[harmonic transition-state theory on r2SCAN+rVV10//rev-vdW-DF2] HCOOH* dissociation to HCO* + OH* on Mo(110) with 2.3 acac/nm² preadsorbed, 1.75 nm² cell, acac: acetylacetonate (remark: the same calculation in rev-vdW-DF2 missed its lab check on clean surfaces' barriers; the layer has a lower arrangement that the search missed): log10(k_1/s⁻¹), forward step, T = 200 °C = 6.7, log10(k_1/s⁻¹), forward step, T = 300 °C = 7.8, log10(k_1/s⁻¹), forward step, T = 400 °C = 8.6
[harmonic transition-state theory on optB88-vdW//rev-vdW-DF2] reaction Ru(cymene)(chd)* → Ru(cyclo[C(CH(CH2)(CH3))CHCHC(CH3)CHCH])(chd)* + H* on Ru(10-15), chd: 1,3-cyclohexadiene, cymene: p-cymene (remark: the same calculation in rev-vdW-DF2 missed its lab check on barriers; an adsorbate's ring lies on the surface, and has nearly left its metal): log10(k_1/s⁻¹), forward step, T = 200 °C = 5.3, log10(k_1/s⁻¹), forward step, T = 300 °C = 6.5, log10(k_1/s⁻¹), forward step, T = 400 °C = 7.4, log₁₀(k_−1/s⁻¹), reverse step, per site with θ = 1 for each reacting adsorbate, T = 300 °C = 7.4
[harmonic transition-state theory on RPBE//rev-vdW-DF2] Al(CH3)3* → Al(CH3)2* + CH3* on CO-precovered (6.6 nm⁻²) Al/Co-terminated CoAl(110), 0.91 nm² cell (remark: an adsorbed state may be short-lived; the layer rearranges into a higher form than its reference, and a lower one may exist; no saddle, as the path falls straight to the products; DFT didn't follow the whole path; the reactant is unbound in this method, so this means little): log10(k_1/s⁻¹), forward step, T = 200 °C = 4.3, log10(k_1/s⁻¹), forward step, T = 300 °C = 5.5, log10(k_1/s⁻¹), forward step, T = 400 °C = 6.3
[harmonic transition-state theory on RPBE//rev-vdW-DF2] the reaction Ir(cod)(Cp)* → Ir(cyclo[CCHCHCHCH])(cod)* + H* on Ir(111) precovered with 1.2 (Cp) per nm², 1.61 nm² cell, cod: 1,5-cyclooctadiene (remark: may be too fast, as any rise to the separated fragments isn't counted; the reactant is unbound in this method, so this means little): log10(k_1/s⁻¹), forward step, T = 200 °C = 8.4, log10(k_1/s⁻¹), forward step, T = 300 °C = 9.1, log10(k_1/s⁻¹), forward step, T = 400 °C = 9.6
[harmonic transition-state theory on RPBE//rev-vdW-DF2] elementary step HCOOH* → CHOH* + O* on EtCp-covered Rh(211) (1.7 EtCp nm⁻²), 1.78 nm² cell: log10(k_1/s⁻¹), forward step, T = 200 °C = 0.2, log10(k_1/s⁻¹), forward step, T = 300 °C = 2.3, log10(k_1/s⁻¹), forward step, T = 400 °C = 3.7, log₁₀(k_−1/s⁻¹), reverse step, per site with θ = 1 for each reacting adsorbate, T = 300 °C = -0.1
[harmonic transition-state theory on optB88-vdW//rev-vdW-DF2] SiH3CH3* → CH3* + SiH3* on PF3-precovered (4.3 nm⁻²) Co/Si-terminated CoSi(100), 1.17 nm² cell (remark: the same calculation in rev-vdW-DF2 missed its lab check on clean surfaces' barriers): log10(k_1/s⁻¹), forward step, T = 200 °C = -3.5, log10(k_1/s⁻¹), forward step, T = 300 °C = -0.8, log10(k_1/s⁻¹), forward step, T = 400 °C = 1.1, log₁₀(k_−1/s⁻¹), reverse step, per site with θ = 1 for each reacting adsorbate, T = 300 °C = 2.2, log10 of the reactive sticking probability at 300 °C, assuming no blocking by the layer = -7.7
[harmonic transition-state theory on RPBE//rev-vdW-DF2] reaction Zr(CH3)(Cp)* → Zr(CH3)* + (Cp)* on Al-terminated D023-ZrAl3(110): log10(k_1/s⁻¹), forward step, T = 200 °C = -9.7, log10(k_1/s⁻¹), forward step, T = 300 °C = -5.5, log10(k_1/s⁻¹), forward step, T = 400 °C = -2.5, log₁₀(k_−1/s⁻¹), reverse step, per site with θ = 1 for each reacting adsorbate, T = 300 °C = 2.8
[harmonic transition-state theory on rev-vdW-DF2] CHCHCCC* → C2H2* + CCC* on Co/Si-terminated CoSi2(110) (remark: this method missed its lab check on barriers; a much lower path may exist): log10(k_1/s⁻¹), forward step, T = 200 °C = -7.8, log10(k_1/s⁻¹), forward step, T = 300 °C = -4.1, log10(k_1/s⁻¹), forward step, T = 400 °C = -1.5, log₁₀(k_−1/s⁻¹), reverse step, per site with θ = 1 for each reacting adsorbate, T = 300 °C = 4.8
[harmonic transition-state theory on RPBE//rev-vdW-DF2] the reaction Al(CH3)3Br* → Al(CH3)3* + Br* on Al-terminated Al3Ta(110) precovered with 8.6 C per nm², 1.4 nm² cell (remark: the surface itself rearranges; the layer rearranges into a lower form than its reference; the layer has a lower arrangement that the search missed; counts from the reactant's rearranged layer; may include a further rebuilding of the surface): log10(k_1/s⁻¹), forward step, T = 200 °C = 4.1, log10(k_1/s⁻¹), forward step, T = 300 °C = 5.8, log10(k_1/s⁻¹), forward step, T = 400 °C = 7.0
[harmonic transition-state theory on optB88-vdW//rev-vdW-DF2] reaction Ru(C6H6)(chd)* → Ru(cyclo[CCHCHCHCHCH])(chd)* + H* on Al-terminated RuAl(100) precovered with 6.2 CH3 per nm², 1.61 nm² cell, chd: 1,3-cyclohexadiene (remark: the same calculation in rev-vdW-DF2 missed its lab check on clean surfaces' barriers; the barrier may be too high, as the path starts above the reactants' lowest state; may be too fast, as any rise to the separated fragments isn't counted): log10(k_1/s⁻¹), forward step, T = 200 °C = -10.2, log10(k_1/s⁻¹), forward step, T = 300 °C = -6.3, log10(k_1/s⁻¹), forward step, T = 400 °C = -3.5, log10 of the reactive sticking probability at 300 °C, assuming no blocking by the layer = -15.7
[harmonic transition-state theory on rev-vdW-DF2] the reaction SiCH3* → CH3* + Si* on Ni-terminated δ-Ni2Si(100) (axes b < a < c) precovered with 13.4 Si per nm², 1.05 nm² cell (remark: this method missed its lab check on clean surfaces' barriers; the surface itself rearranges): log10(k_1/s⁻¹), forward step, T = 200 °C = -2.4, log10(k_1/s⁻¹), forward step, T = 300 °C = 0.2, log10(k_1/s⁻¹), forward step, T = 400 °C = 2.1, log₁₀(k_−1/s⁻¹), reverse step, per site with θ = 1 for each reacting adsorbate, T = 300 °C = -4.1
[harmonic transition-state theory on rev-vdW-DF2] elementary step AlClI3* → AlClI2* + I* on the Al/Cu-terminated η2-CuAl(001) surface, with cell axes ordered b < c < a (remark: this method missed its lab check on barriers): log10(k_1/s⁻¹), forward step, T = 200 °C = 12.0, log10(k_1/s⁻¹), forward step, T = 300 °C = 12.0, log10(k_1/s⁻¹), forward step, T = 400 °C = 12.1, log₁₀(k_−1/s⁻¹), reverse step, per site with θ = 1 for each reacting adsorbate, T = 300 °C = 10.3
[harmonic transition-state theory on optB88-vdW//rev-vdW-DF2] reaction HiPr-amd* → iPr-amd* + H* on Al-terminated NiAl(100), HiPr-amd: N,N'-diisopropylacetamidine, iPr-amd: N,N'-diisopropylacetamidinate (remark: the same calculation in rev-vdW-DF2 missed its lab check on barriers): log10(k_1/s⁻¹), forward step, T = 200 °C = 5.2, log10(k_1/s⁻¹), forward step, T = 300 °C = 6.8, log10(k_1/s⁻¹), forward step, T = 400 °C = 7.9, log₁₀(k_−1/s⁻¹), reverse step, per site with θ = 1 for each reacting adsorbate, T = 300 °C = -0.9, common logarithm of the reaction probability per molecule striking the surface from the gas at 300 °C = 0.0
[harmonic transition-state theory on rev-vdW-DF2] the reaction SiH3N(CH3)2* → SiH2N(CH3)2* + H* on Si-terminated tetragonal MoSi2(112) precovered with 14.5 F per nm², 1.24 nm² cell (remark: this method missed its lab check on clean surfaces' barriers; the surface itself rearranges; the layer has a lower arrangement that the search missed; the barrier may be too high, as the path starts above the reactants' lowest state; the layer rearranges into a higher form than its reference, and a lower one may exist; may include a further rebuilding of the surface; may be too fast, as any rise to the separated fragments isn't counted): log10(k_1/s⁻¹), forward step, T = 200 °C = 0.0, log10(k_1/s⁻¹), forward step, T = 300 °C = 2.4, log10(k_1/s⁻¹), forward step, T = 400 °C = 4.1
[harmonic transition-state theory on rev-vdW-DF2] dissociation of adsorbed SiH2I2 into adsorbed SiHI2 and adsorbed H on the Si-terminated (011) surface of MnP-type RhSi (b < a < c setting) precovered with 8.8 Cl per nm², 1.58 nm² cell (remark: this method missed its lab check on clean surfaces' barriers; no saddle, and the path may rise further): log10(k_1/s⁻¹), forward step, T = 200 °C = 7.9, log10(k_1/s⁻¹), forward step, T = 300 °C = 8.8, log10(k_1/s⁻¹), forward step, T = 400 °C = 9.5, log₁₀(k_−1/s⁻¹), reverse step, per site with θ = 1 for each reacting adsorbate, T = 300 °C = 0.5
[harmonic transition-state theory on RPBE//rev-vdW-DF2] surface reaction cyclo[CH(SiCl2)CHCHCHCH](ads) → Cp(ads) + SiCl2(ads) on Si-terminated HfSi(210) (b < c < a setting): log10(k_1/s⁻¹), forward step, T = 200 °C = 8.3, log10(k_1/s⁻¹), forward step, T = 300 °C = 9.2, log10(k_1/s⁻¹), forward step, T = 400 °C = 9.8, log₁₀(k_−1/s⁻¹), reverse step, per site with θ = 1 for each reacting adsorbate, T = 300 °C = 6.1